First-principles data

1. Mn2AlIn (P4/mmm): DFT-LDA (remark: doubtful: it includes the strain energy of another functional's geometry) energy of formation 0.06 eV per atom
2. ZrPdPtSiGe (C222), 1 + 1 superlattice: PET-OMAD-S (machine-learned potential) energy of formation -0.76 eV per atom
3. AuPO2 (Pm): r²SCAN+D3(BJ) energy of formation -1.24 eV per atom
4. Sc2RuCu (Fm-3m): PET-OMat-S (machine-learned potential) energy of formation -0.45 eV per atom
5. K2AlInSb2 (Cm), m/n superlattice, m = 1, n = 1: DFT-LDA (remark: doubtful: it includes the strain energy of another functional's geometry) energy of formation -0.35 eV per atom
6. LiMgIr4Sn4 (P2_1/m), m/n superlattice, m = 2, n = 2: optB88-vdW (remark: doubtful: it includes the strain energy of another functional's geometry) energy of formation -0.23 eV per atom
7. Pb2Hg2S3Se (R3m): optB88-vdW (remark: doubtful: it includes the strain energy of another functional's geometry) energy of formation -0.51 eV per atom
8. TiNbMoRu4Ag (P4/mmm), m/n superlattice, m = 1, n = 1: PET-MAD-S 1.6 (machine-learned potential) energy of formation -0.15 eV per atom
9. MoSi2-type Ti2Zn: DFT (PBEsol) energy of formation -0.16 eV per atom
10. CaCoAuSiGe (P-4m2), m/n superlattice, m = 4, n = 4: PET-OMat-S (machine-learned potential) energy of formation -0.40 eV per atom
11. Ag5Sn (Cmmm): SevenNet-l3i5 (machine-learned potential) energy of formation -0.01 eV per atom
12. CoCu2Al2 (Imm2): DFT (r2SCAN) energy of formation -0.11 eV per atom
13. In2Te (C2/m): PET-MAD-S 1.6 (machine-learned potential) (remark: doubtful) energy of formation -0.26 eV per atom [experiment: In2Te (orthorhombic, Pnnm): formation enthalpy = -79.9 kJ/mol, or -0.276 eV/atom (298 K)]
14. Mo3WS4Se4 (Pm): rev-vdW-DF2 energy of formation -0.84 eV per atom
15. Sc2NiPd (P4/mmm), m/n superlattice, m = 1, n = 1: DFT-LDA (remark: doubtful: it includes the strain energy of another functional's geometry) energy of formation -0.71 eV per atom
16. Pb2CdHgS3Se (R3m), m/n superlattice, m = 2, n = 2: DFT (r2SCAN) energy of formation -0.51 eV per atom
17. CaCe3Se4 (Cmmm): PET-OMat-S (machine-learned potential) energy of formation -1.83 eV per atom
18. V3Mo3RhGa (R-3), m/n superlattice, m = 2, n = 2: PET-OMat-S (machine-learned potential) energy of formation -0.19 eV per atom
19. Ti4MnCr (Cmmm), m/n superlattice, m = 1, n = 1: TPSS energy of formation -0.05 eV per atom
20. Ti6ZnSn (P4/mmm), 1 + 1 superlattice: DFT (r2SCAN) energy of formation -0.20 eV per atom
21. Pt10SnPb (Pmmm), m/n superlattice, m = 1, n = 1: hybrid DFT (HSE06) (remark: doubtful: it includes the strain energy of another functional's geometry) energy of formation -0.23 eV per atom
22. SrInSnH (P3m1): DFT (PBEsol) energy of formation -0.42 eV per atom
23. Mg5Cd5Y2 (Pmmm), 1 + 1 superlattice: DFT (PBEsol) energy of formation -0.19 eV per atom
24. V4MoWMnFe (Pmm2), m/n superlattice, m = 1, n = 1: hybrid DFT (HSE06) energy of formation 0.18 eV per atom